α-quartz SiO2 (space group P3221), Ce on Si's site by r2SCAN → shortest Ce–O separation, defect charge +2 1.99 Å, distance of the Ce atom from the lattice site, charge +2 1.54 Å, shortest Ce–O separation, defect charge +1 2.00 Å, distance of the Ce atom from the lattice site, charge +1 1.30 Å, shortest Ce–O separation, defect charge 0 2.07 Å, distance of the Ce atom from the lattice site, charge 0 0.29 Å
monoclinic ZrHfO₄ (space group P2₁, no. 4), point defect Ce(Zr), ordered alloy by DD-RSH-CAM (remark: this charge state isn't settled) → shortest Ce–O separation, defect charge +2 2.10 Å, distance of the Ce atom from the lattice site, charge +2 0.17 Å, shortest Ce–O separation, defect charge 0 2.11 Å, distance of the Ce atom from the lattice site, charge 0 0.09 Å, shortest Ce–O separation, defect charge -1 2.20 Å, distance of the Ce atom from the lattice site, charge -1 0.12 Å
rutile SnO2 (space group P42/mnm), Ce on Sn's site by HSE06 (remark: this charge state isn't settled) → shortest Ce–O separation, defect charge +1 2.12 Å, distance of the Ce atom from the lattice site, charge +1 0.20 Å, shortest Ce–O separation, defect charge 0 2.18 Å, distance of the Ce atom from the lattice site, charge 0 0.00 Å